DFT results

When B2Fe5Sb [I4/mcm] is calculated with r2SCAN, the net spin moment is 0.00 μ_B/atom.

We ran r2SCAN+U on Fe3In4MnO12 [P-6m2] and found that its net spin moment is 0.00 μ_B/atom.

When BaCuO2 [C2] is calculated with r2SCAN+U+rVV10, the average volume per atom is 17.9 Å³ per atom.

When C2O6Ta [P-1] is calculated with r2SCAN+rVV10, the average volume per atom is 13.3 Å³ per atom.

When Br3Cl4Sb [C2/m] is calculated with optB86b-vdW, the chain binding energy is 130 meV/Å and the formation energy of a single chain from the most stable bulk polymorph is 174 meV/Å.

When ilmenite-type CuO3V [R-3] is calculated with r2SCAN+U+rVV10, the E_f is -1.80 eV/atom.

When Gd2MoO5 [C2/m] is calculated with r2SCAN, the theoretical smallest direct gap is 0.52 eV.

We ran r2SCAN+U+rVV10 on Cr5LiO24Si8 [P-1] and found that its maximum atomic magnetic moment μ_max is 2.43 Bohr magnetons, its magnetization is 0.00 T and its energy change from FM to the most stable non-FM ordering is -6 meV per magnetic atom.

When B3H11Li2 [Pmn2_1] is calculated with r2SCAN, the net spin moment is 0.00 μ_B/atom.

We ran r2SCAN+U on Cu2O3Tc [C2/m] and found that its bulk elastic modulus is 131 GPa.

When AlBiMnSc2 [P2_1/m] is calculated with r2SCAN+rVV10, the E_f is -0.43 eV/atom.

When TaV2In [Pm-3m] is calculated with r2SCAN, the E_f is -0.11 eV/atom.

When OsPaY [Pnma] is calculated with r2SCAN, the net spin moment is 0.00 μ_B/atom.

We ran r2SCAN on MnNi3 [P6_3/mmc] and found that its net spin moment is 1.42 μ_B/atom. As measured, MnNi3 (Cu3Au type, Pm-3m) has a saturation moment per atom of 1.1 μB (0 K, ordered state).

We ran r2SCAN on MgO6Ru2 [P4_2/mnm] and found that its net moment per magnetic atom from an unconstrained noncollinear calculation is 0.00 Bohr magnetons.

We ran r2SCAN on C4CuEr2Fe2NiY2 [P-4m2] and found that its current spin polarization along the optimal direction is 76 %, its max. AM spin splitting is 0.79 eV, its mean altermagnetic spin-splitting energy ⟨ΔE⟩ is 0.162 eV and its energy by which the lowest altermagnetic ordering is favored over its best non-AM competitor is -85.1 meV per magnetic atom.

When Fe2O5Ti [C2/m] is calculated with r2SCAN+U, with HSE06's ε∞, the highest Γ-point phonon frequency including LO–TO splitting is 802 cm-1.

We ran r2SCAN on LiMgO4V [Cmcm] and found that its density is 3.24 g cm⁻³, its decomposition energy ΔE_d (compound minus competing phases) is -5 meV/atom and its atomization energy per atom is 5.50 eV/atom.

When the (100) surface of YNiO3 [Pnma] is calculated with r2SCAN, the surface formation energy is 1.51 J/m².

We ran r2SCAN on As4Ca4Hf [Pnma] and found that its E_f is -1.25 eV/atom.

When Fe2NiO4 [Ima2] is calculated with r2SCAN+U, the density is 5.16 g cm⁻³ and the decomposition energy ΔE_d (compound minus competing phases) is 121 meV/atom. When Fe2NiO4 (trevorite, Fd-3m) is measured, the density is 5.369 g/cm³ (298 K, X-ray cell volume).

When P4Sr3W [C2/m] is calculated with r2SCAN, the E_f is -0.76 eV/atom.

When O8Ti3Zn2 [P-4] is calculated with a fit to the RPA's screening (on r2SCAN's bands), the screening parameter μ is 1.29 Å⁻¹.

When Ag2IrGa [P4/nmm] is calculated with r2SCAN, the density is 12.43 g cm⁻³, the decomposition energy ΔE_d (compound minus competing phases) is 143 meV/atom, the atomization energy per atom is 4.00 eV/atom and the DOS(E_F) is 0.26 per eV per atom.

When AlCrV [I4mm] is calculated with r2SCAN, the maximum atomic magnetic moment μ_max is 2.07 Bohr magnetons and the magnetization is 0.00 T.

We ran r2SCAN+rVV10 on Cu5O4Y [P2/c] and found that its average volume per atom is 13.1 Å³ per atom.

We ran r2SCAN on Cu5Ir3 [P4/n] and found that its theoretical E_g is 0.00 eV.

We ran r2SCAN+rVV10 on BaBi2Ge(110) [I-42d] and found that its surface formation energy is 0.21 J/m².

When Cl2F6O [P2_12_12_1] is calculated with r2SCAN+rVV10, the average volume per atom is 14.4 Å³ per atom.

When Ni9Sn [P4/m] (double counting: fixed, bands: pbesol, kelvin: 600) is calculated with PBEsol+DMFT at 600 K with a fixed double counting, the magnetic-ion contribution to the states at the poorer edge of the DMFT gap (0 if there is no gap or a wide band sets it) is 0.00 %.

We ran r2SCAN+rVV10 on NbVO4F2 [P-1] and found that its E_f is -2.88 eV/atom.

We ran r2SCAN on Ba2NbO6Ti [I4_1/amd] and found that its E_f is -3.27 eV/atom.